First-principles data

Calculations on cubic Cd$_3$Pb (Pm$\bar{3}$m, no. 221) with DFT-PBEsol yield a Debye temperature Θ$_D$ from the average sound velocity of 119.0 K. With DFT-PBEsol, we obtain for AlTaCN (P3m1) a Debye temperature Θ$_D$ from the average sound velocity of 460.3 K. With DFT-PBEsol, we obtain for tetragonal InGaPSb (P4mm, no. 99) a Debye temperature Θ$_D$ from the average sound velocity of 176.5 K. With DFT-PBEsol, we obtain for hexagonal ZnS a Debye temperature Θ$_D$ from the average sound velocity of 352.5 K. Experimentally, ZnS (phase not stated) has a Debye temperature of 315 K (calorimetric, limit T to 0 K).